According to PBEsol on HSE06 geometries, F on O's site next to Y on Hf's site in HfO2 (space group Pca21) (charge -1, spin 1/2, on the O site with 3 Hf at a mean 2.10 Å, about C1 symmetry, nucleus: Hf with 6 O at 2.07 to 2.40 Å and 1 F at 2.16 Å, with the most spin) (remark: hardly checked against measurements for such a metal; this charge is never the stable one; the electron may be partly the host's own; the orbital term is left out, and may be large; the isotropic part lacks core polarization) has an isotropic ¹⁷⁷Hf hyperfine coupling a of 9.97 MHz and an axial ¹⁷⁷Hf hyperfine coupling b (A∥ = a + 2b) of 7.14 MHz.